Task: estimate the rev-vdW-DF2//r2SCAN+rVV10 result for the reaction O-H* + Hf(NMe2)4 → O-Hf(NMe2)3* + HNMe2 (Hf(NMe2)4 = tetrakis(dimethylamido)hafnium) on (0001)-oriented wurtzite ZnO with a hydroxyl-terminated surface carrying 5.6 bridged OH groups/nm² (1.08 nm² supercell) (remark: r2SCAN+rVV10 missed its lab check on barriers; crowded by its periodic images; the polar slab has an unscreened field).
Answer: transition-state energy referenced to the reactants at infinite separation -2.50 eV

Q: What does a collision-limit estimate on PBE0-D3(BJ) give for the gas-phase reaction SiMeCl3 → SiMeCl2 + Cl (remark: not checked against measurements)?
A: The common logarithm of an upper bound on the high-pressure-limit rate constant in s⁻¹ at 200 °C is -32.7, the common logarithm of an upper bound on the high-pressure-limit rate constant in s⁻¹ at 300 °C is -23.9 and the common logarithm of an upper bound on the high-pressure-limit rate constant in s⁻¹ at 400 °C is -17.7.

Task: estimate the rev-vdW-DF2 result for the band of the antisymmetric Hf-Cl stretch of Cl bonded to Hf (mixed with the torsion of OH bonded to Si; one mode per cell) at the reacting site after the step O-H* + HfCl4 → O-HfCl3* + HCl on amorphous SiO$_{2}$ surface with 4.1 OH groups per nm² (cell area 1.5 nm²) (remark: not checked against measurements; one small patch, and a learned potential made the glass; the product may have lower forms; less sure, as it couples to atoms that were held).
Answer: integrated IR absorption intensity per cell, polarised along the surface normal 1.6 km/mol

Task: estimate the DFT (LDA) result for monoclinic (P21/c) Hf0.5Zr0.5O2 with Al on 6.25% of the cation sites and compensating vacancies on 1.56% of the O sites (stress-free, one quasi-random Hf15Zr15Al2O63 cell) (remark: not checked against measurements).
Answer: energy above the polar orthorhombic phase (Pca2_1) -37.4 meV per formula unit

Task: estimate the LAK on r2SCAN geometries result for an O atom (bonded to 1 In and 2 Ga; 2.92 Å from the defect) at an O vacancy holding one H (charge -1; as H on metal; the missing O was bonded to 1 In, 1 Ga and 1 Zn; nearest metals In at 1.9 Å, Ga at 2.1 Å, Zn at 2.1 Å, Ga at 2.8 Å and Ga at 3.2 Å) in amorphous InGaZnO$_{4}$ (remark: such values missed their lab check; a learned potential made the glass; it may ionize in a larger cell; metals trap two of the electrons, and in HSE06 such forms are almost never as stable as charge +1).
Answer: ¹⁷O quadrupole coupling constant (C_Q) 4.66 MHz

Q: What does DFT (r2SCAN) give for Co migration by the interstitial mechanism in Ta2C in P-3m1 (remark: not checked against measurements)?
A: The migration energy in the (001) plane is 2.48 eV, the upper bound on the barrier to 3D long-range migration, E$_{m}$ is 3.62 eV and the dissolution energy of Co at the rate-limiting saddle point (reference: bulk cobalt) is 6.63 eV.

Task: estimate the transition-state theory on optB88-vdW//r2SCAN+rVV10 result for Hf(NO3)4 adsorbed on a full inhibitor layer of acetic acid (bound by AcOH → C2H3O2* + ½ H2; 7.6 per nm²) on clean Ru(0001) (1.57 nm² supercell, gas pressure 10 Pa) (remark: not checked against measurements; the adsorbed precursor is ionized, so this holds only at about one per cell; with estimated vibrations).
Answer: base-10 logarithm of the equilibrium fractional coverage of the intact adsorbate at 250 °C, without reactions -4.4

Q: What does rev-vdW-DF2 give for CHCHCHCHCH(ads) → CHCHCHCCH(ads) + H(ads) on NiSi(010) (Ni/Si termination, b < a < c) (remark: not checked against measurements; the surface itself rearranges)?
A: The surface reaction energy ΔE, each adsorbate in its own cell is 0.11 eV.

Q: What does DD-RSH-CAM give for Hf substituting for Ti in Pb$_{2}$ZrTiO$_{6}$ in R3m (remark: a charge may not be stable)?
A: The most positive stable charge is 2 e.

Task: estimate the r2SCAN+rVV10//rev-vdW-DF2 result for SiCl$_{2}$I$_{2}$(ads) → SiCl$_{2}$I(ads) + I(ads) on Si-terminated tetragonal MoSi$_{2}$(112) (remark: the same calculation in rev-vdW-DF2 missed its lab check).
Answer: energy of the activated complex relative to the reactant in the gas phase -0.57 eV

Q: What does DFT (LDA) give for O-deficient, Ca-doped monoclinic Hf$_{0.5}$Zr$_{0.5}$O$_{2}$ (P21/c), 3.12% of cation sites holding Ca and 1.56% of O sites empty for charge neutrality (polar-phase (001) in-plane lattice, ε$_{∥}$ = 0%, this phase in its lowest-energy epitaxial orientation, single quasirandom Zr$_{16}$Hf$_{15}$CaO$_{63}$ supercell) (remark: not checked against measurements)?
A: The total energy relative to the ferroelectric orthorhombic (Pca2_1) film is -31.4 meV per formula unit.

Q: What does PBE0-D3(BJ)//ωB97X-D3(BJ) give for the gas-phase dissociative electron attachment e⁻ + InH(OiPr) → In(OiPr) + H⁻ (remark: not checked against measurements)?
A: The thermochemical onset at 0 K is 0.30 eV.

Q: What does scalar-relativistic CCSD(T) give for an isolated system of one neutral phosphorus atom and one neutral gallium atom (lowest electronic state found, classical scattering, repulsive part of the potential, vs. center-of-mass energy) (remark: not checked against measurements)?
A: The momentum-transport cross section for collisions at 100 eV is 3.10 Å², the momentum-transport cross section for collisions at 300 eV is 1.83 Å², the momentum-transport cross section for collisions at 1000 eV is 0.952 Å² and the momentum-transport cross section for collisions at 3000 eV is 0.445 Å².

Q: What does rev-vdW-DF2 give for the overall reaction Rh(CH$_{2}$CHCH$_{2}$)$_{3}$(g) + (15/2) HCHO(g) → Rh(s) + (9/2) C$_{2}$H$_{4}$(g) + (15/2) CO(g) + 6 H$_{2}$(g) (remark: this method missed its lab check, putting depositions too far uphill)?
A: The ZPE-uncorrected reaction energy (electronic energies only) is 3.27 eV, the free energy change of the reaction at 200 °C, 1 bar of each gas is -4.22 eV, the free energy change of the reaction at 300 °C, 1 bar of each gas is -5.52 eV and the free energy change of the reaction at 400 °C, 1 bar of each gas is -6.83 eV.

Task: estimate the ωB97M(2)//PBE0-D3(BJ) result for the gas-phase reaction Rh(EtCp)(chd) → Rh(EtCp) + chd (chd: 1,3-cyclohexadiene) (remark: not checked against measurements).
Answer: bond dissociation enthalpy (BDE) at 298 K 377.9 kJ/mol

Q: What does RPBE give for H$_{2}$O adsorbed on bare TiSi$_{2}$(001), Strukturbericht type C54 (coverage 0.64 × 10¹⁴ cm⁻², molecular state) (remark: the thin slab distorts; the surface is metastable, as it has a lower form)?
A: The shortest interfacial O-Ti bond, adsorbate O to substrate Ti is 2.29 Å.